HfTa₃Nb₂N₆ in #8 by SevenNet-0 (machine-learned potential) (remark: doubtful: the cell and its end members may not have kept one structure) → energy of mixing from HfNb5N6 and HfTa5N6 in the C2/m structure -6.254 meV/atom